Computed values

bare Cu(111) surface, reaction HfCp2Me2 → Hf(C5H5)2Me* + Me* (HfCp2Me2 = bis(cyclopentadienyl)dimethylhafnium) at a full inhibitor layer of butanethiol (bound by BuSH → C4H9S* + ½ H2; 6.1 per nm²), less one molecule per cell,, 1.48 nm² cell, gas at 10 Pa
functional: transition-state theory on rev-vdW-DF2//r2SCAN+rVV10
remark: not checked against measurements; from a constrained structure, not a true saddle; with estimated vibrations
log10 of the rate constant from the adsorbed state in s⁻¹ at 250 °C: -26.7

aminated monoclinic HfO2(001), with 3.8 bridging NH2 and 3.8 bridging OH per nm², reaction [C4H9S]* + HfCl4 → Cl* + [C4H9S]HfCl3 at a full inhibitor layer of butanethiol (bound by BuSH + NH2* → C4H9S* + NH3; 3.8 per nm²), less one molecule per cell,, 1.06 nm² cell, gas at 10 Pa
functional: transition-state theory on r2SCAN+rVV10
remark: not checked against measurements; in the adsorbed product the ligand only bridges to the surface; no saddle was found; the product can fall back, so it assumes a further step that takes 1 s; the products lie above the transition state; the slab has a lower form; with estimated vibrations
log10 of the net rate per site in s⁻¹ at 150 °C, for this reaction in the absence of competing ones: -9.5
log10 of the net rate per site in s⁻¹ at 250 °C, for this reaction in the absence of competing ones: -5.9
log10 of the net rate per site in s⁻¹ at 350 °C, for this reaction in the absence of competing ones: -1.7

bare TiN(100), reaction [C4H9S]* + Ru(EtCp)(NC4H4) → EtCp* + [C4H9S]Ru(NC4H4) (Ru(EtCp)(NC4H4) = (ethylcyclopentadienyl)(pyrrolyl)ruthenium) at a full inhibitor layer of butanethiol (bound by BuSH → C4H9S* + ½ H2; 5.6 per nm²), 1.78 nm² cell, gas at 10 Pa
functional: transition-state theory on rev-vdW-DF2//r2SCAN+rVV10
remark: not checked against measurements; from a constrained structure, not a true saddle; its electronic state is in doubt; the final products' energy is unknown; the reference layer relaxed to a lower form; with estimated vibrations
log10 of the net rate per site in s⁻¹ at 150 °C, for this reaction in the absence of competing ones: -100.5
log10 of the net rate per site in s⁻¹ at 250 °C, for this reaction in the absence of competing ones: -81.5
log10 of the net rate per site in s⁻¹ at 350 °C, for this reaction in the absence of competing ones: -68.6

Si(100)(2×1) saturated with one NH₂/H pair per dimer (all NH₂ on one side of the row), MoCl5 adsorbed, 1.18 nm² cell, gas at 10 Pa
functional: transition-state theory on HSE06-D3(BJ)//r2SCAN+rVV10
remark: not checked against measurements; includes a rearrangement of the surface; the adsorbed molecule has a nearly broken bond
log10 of the equilibrium fractional coverage by the intact molecule at 250 °C, ignoring reactions: 0.0